Calculated properties

Formula & Case & Theory & Remark & Photon energy at which the O K-edge absorption cross section first reaches 0.25 Mb [eV] & Centroid energy of the O K-edge absorption spectrum between 528 and 548 eV [eV] & Location of the 1st of 5 maxima in the O K-edge absorption cross-section [eV] & O K-edge photoabsorption peak location (no. 2 of 5) [eV] & Oxygen K-edge NEXAFS peak position (3rd peak out of 5) [eV] & O K-edge XANES peak energy (peak 4 of 5) [eV] \\
\hline
InGaZnO$_4$ quenched into the amorphous state at 270 K ps⁻¹ & O atom (neighbours Ga at 1.86 Å (which has 4 O), In at 2.15 Å (6 O), In at 2.35 Å (6 O), In at 2.45 Å (6 O)), quenched structure 1, no defects, broadening of 1 eV, energy axis shifted so the ZnO peak matches experiment & r2SCAN with half a core hole & such values missed their lab check; a learned potential made the glass & 531.80 & 538.66 & 533.6 & 537.1 & 539.0 & 541.4 \\